monoclinic AsGaIn5PSb4 in Cm, +1% uniaxial strain along [100]; PBEsol (remark: without LO-TO splitting); highest phonon wavenumber at q = 0 (without LO–TO splitting): 290 cm⁻¹
cubic AlBa2BiO6 in Fm-3m; vdW-DF2 (remark: without LO-TO splitting); highest phonon wavenumber at q = 0 (without LO–TO splitting): 572 cm⁻¹
rhombohedral GeMgO6Sc2 in R3; SevenNet-0 (machine-learned potential) (remark: without LO-TO splitting); highest phonon wavenumber at q = 0 (without LO–TO splitting): 637 cm⁻¹
ZnTiF6 in Fm-3m; SevenNet-0 (machine-learned potential) (remark: without LO-TO splitting); highest phonon wavenumber at q = 0 (without LO–TO splitting): 628 cm⁻¹